Computed values

## bare RuAl(110) surface, surface Ru atom (bonded to 6 Al and 4 Ru, and to Zr of the adsorbate; 0.2 Å below the adsorbate-free surface's top heavy atom) beside intact adsorbed ZrCl4, areal coverage of 1.00 per square nanometer
r2SCAN ΔSCF on r2SCAN+rVV10 geometries results
remark: its lab check passed, but had no case like this
XPS chemical shift of Ru 3d5/2 from the substrate component: 0.27 eV
initial-state contribution to the Ru 3d5/2 core-level shift relative to the substrate peak: 0.05 eV
final-state component of the Ru 3d5/2 CLS (referenced to the substrate line): 0.22 eV